{"formula": "ordered Rb0.5Li1.5S", "sg": "C2/m", "xc": "r²SCAN", "enthalpy of formation [eV atom⁻¹]": -1.4}
{"formula": "ScSrSi4N7", "sg": "P6_3mc", "xc": "GW (G₀W₀@r²SCAN)", "theoretical direct band gap [eV]": 5.10, "Z factor at the valence band edge": 0.79, "quasiparticle weight at the conduction band minimum": 0.83, "bandgap calculated with spin–orbit coupling (SOC) [eV]": 4.98, "theoretical minimum direct band gap with spin-orbit coupling [eV]": 5.10}